Computed values

- RbCaPS4 in P21/m: r2SCAN+rVV10 electrons per atom (filled shells, Rb 4p) 6.0, band centre from the valence band top (filled shells, Rb 4p) -10.04 eV, electrons per atom (filled shells, P 3p) 2.8, electrons per atom (filled shells, S 3p) 4.8, band centre from the valence band top (filled shells, S 3p) -1.93 eV
- Cs5GaBr6 in C2/m: r2SCAN+rVV10 electrons per atom (filled shells, Cs 5p) 6.0, band centre from the valence band top (filled shells, Cs 5p) -7.10 eV, electrons per atom (filled shells, Ga 4s) 2.0, band centre from the valence band top (filled shells, Ga 4s) -2.71 eV, electrons per atom (filled shells, Ga 4p) 0.8, electrons per atom (filled shells, Br 4p) 5.7
- CsNaLiBr3 in Cmcm: r2SCAN+rVV10 electrons per atom (filled shells, Cs 5p) 6.0, band centre from the valence band top (filled shells, Cs 5p) -6.37 eV, electrons per atom (filled shells, Br 4p) 5.8, band centre from the valence band top (filled shells, Br 4p) -0.82 eV
- Pd3In2Bi2 in R-3m: r2SCAN+rVV10 electrons per atom (filled shells, Pd 4d) 9.4, band centre from the Fermi level (filled shells, Pd 4d) -3.21 eV, electrons per atom (filled shells, In 5s) 1.1, band centre from the Fermi level (filled shells, In 5s) -6.38 eV, electrons per atom (filled shells, In 5p) 2.0, electrons per atom (filled shells, Bi 6s) 1.8